First-principles data

When Rh(MeCp) adsorbed on Rh(211) precovered with 5.6 O per nm² (1.07 nm² cell) is calculated with rev-vdW-DF2 (remark: this method missed its lab check on clean surfaces; an adsorbate's ring lies on the surface, and has nearly left its metal; the search may have missed a lower arrangement of the layer; it binds differently on the clean surface), the change in adsorption energy from the clean surface (positive if weaker) is 0.59 eV.